| compound | symmetry | case | functional | remark | nearest-neighbour Sr–Te distance, charge state +1 [Å] | off-centre displacement of the Sr atom at charge +1 [Å] | nearest-neighbour Sr–Te distance, charge state 0 [Å] | off-centre displacement of the Sr atom at charge 0 [Å] |
|---|---|---|---|---|---|---|---|---|
| Mg3CdTe4 | P-43m | substitutional strontium on the cadmium site, atomically ordered alloy | DD-RSH-CAM | this charge state isn't settled | 3.13 | 0.43 | 3.11 | 0.01 |